According to LDA, an ultrathin sheet of NbWS4 (+1% in-plane uniaxial strain perpendicular to the shortest lattice vector) has a N(E) within ~0.2 eV of E_F of 0.458 states/eV per atom.

According to PBE+D3(BJ), HfZrV2S8 [P2/m] has a N(E) within ~0.4 eV of E_F of 0.490 states/eV per atom, a spin polarization ratio near the Fermi energy of 68.02 % and a maximum atom-resolved spin moment of 1.048 Bohr magnetons.

According to PBEsol, SbAlP2 [R3m] (remark: without LO-TO splitting) has a highest Γ-point phonon frequency of 477 1/cm.

According to MACE-MPA-0 (machine-learned potential), NbZrV2Si4 [Pmm2] (pressurized to 12 GPa) has an average volume per atom of 14.1 Å3/atom.

At the LDA level, MoReS4 [C2/m] shows a N(E) within ~0.4 eV of E_F of 0.427 states/eV per atom.

At the PET-OMat-S (machine-learned potential) level, InGaSeTe [Ima2] (-3.6% biaxial strain in the (001) plane) shows an average volume per atom of 28.9 Å3/atom.

At the PET-MAD-S 1.6 (machine-learned potential) level, LaInV2O8 [I-4m2] (remark: without LO-TO splitting) shows a highest Γ-point phonon frequency of 912 1/cm.

According to PBE, In4P3Sb [P3m1] (keeping the In4As3Sb lattice) has a bulk elastic modulus of 33 GPa.

At the vdW-DF-C09 level, SnPbO2 [Cmc2_1] (under biaxial strain of +3% in the (001) plane) shows an energy relative to the unstrained structure of 10.67 meV per atom and a mean in-plane stress (negative in compression) of 3.028 GPa.

According to PBEsol, an ultrathin sheet of CdI2 has a calculated bandgap of 2.70 eV.

According to PBE, ZnIn2SiO6 [R-3] (+1% biaxial strain in the (0001) plane) has a conduction-band effective mass of 0.20 m_e.

At the PET-MAD-S 1.6 (machine-learned potential) level, Sn5C3 [P-43m] shows a ΔE_f of 0.94 eV per atom.